Crystal	Case	Theory	Remark	Standard deviation over sites of the formation energy (charge -1) [eV]
substitutional Cl at the O site in amorphous InGaZnO$_{4}$ quenched at 3 K/ps	at E$_{F}$ = E$_{CBM}$, against ½Cl$_{2}$ and ½O$_{2}$	HISS	a learned potential made the glass; not checked against measurements; some of its traps are shallow in r2SCAN, and may ionise in a larger cell	0.66